First-principles data

## gaseous PN, name: phosphorus mononitride
binary-encounter-Bethe (BEB) theory on G0W0 levels//ωB97X-D3(BJ) results
remark: not checked against measurements
200 eV total electron ionisation (EI) cross-section: 3.76 Å²
500 eV total electron ionisation (EI) cross-section: 2.18 Å²
1000 eV total electron ionisation (EI) cross-section: 1.31 Å²

## gaseous POCl3, name: phosphoryl chloride
binary-encounter-Bethe (BEB) theory on G0W0 levels//ωB97X-D3(BJ) results
remark: not checked against measurements
200 eV total electron ionisation (EI) cross-section: 10.5 Å²
500 eV total electron ionisation (EI) cross-section: 6.14 Å²
1000 eV total electron ionisation (EI) cross-section: 3.71 Å²

## gaseous Si2F6, name: hexafluorodisilane
binary-encounter-Bethe (BEB) theory on G0W0 levels//ωB97X-D3(BJ) results
remark: not checked against measurements
200 eV total electron ionisation (EI) cross-section: 10.0 Å²
500 eV total electron ionisation (EI) cross-section: 6.63 Å²
1000 eV total electron ionisation (EI) cross-section: 4.23 Å²

## gaseous SiO2, name: silicon dioxide
binary-encounter-Bethe (BEB) theory on G0W0 levels//ωB97X-D3(BJ) results
remark: not checked against measurements
200 eV total electron ionisation (EI) cross-section: 4.80 Å²
500 eV total electron ionisation (EI) cross-section: 2.95 Å²
1000 eV total electron ionisation (EI) cross-section: 1.82 Å²

## gaseous WF5(OtBu), name: (tert-butoxo)pentafluorotungsten
binary-encounter-Bethe (BEB) theory on G0W0 levels//ωB97X-D3(BJ) results
remark: not checked against measurements
200 eV total electron ionisation (EI) cross-section: 18.9 Å²
500 eV total electron ionisation (EI) cross-section: 12.0 Å²
1000 eV total electron ionisation (EI) cross-section: 7.48 Å²

## gaseous CH4, name: methane
binary-encounter-Bethe (BEB) theory on G0W0 levels//ωB97X-D3(BJ) results
remark: not checked against measurements
200 eV total electron ionisation (EI) cross-section: 2.70 Å²
500 eV total electron ionisation (EI) cross-section: 1.56 Å²
1000 eV total electron ionisation (EI) cross-section: 0.944 Å²

## gaseous Ga(CF3)3, name: tris(trifluoromethyl)gallium
binary-encounter-Bethe (BEB) theory on G0W0 levels//ωB97X-D3(BJ) results
remark: not checked against measurements
200 eV total electron ionisation (EI) cross-section: 16.2 Å²
500 eV total electron ionisation (EI) cross-section: 11.0 Å²
1000 eV total electron ionisation (EI) cross-section: 7.12 Å²

## gaseous SnF3Br, name: bromotrifluorotin
binary-encounter-Bethe (BEB) theory on G0W0 levels//ωB97X-D3(BJ) results
remark: not checked against measurements
200 eV total electron ionisation (EI) cross-section: 8.38 Å²
500 eV total electron ionisation (EI) cross-section: 5.23 Å²
1000 eV total electron ionisation (EI) cross-section: 3.25 Å²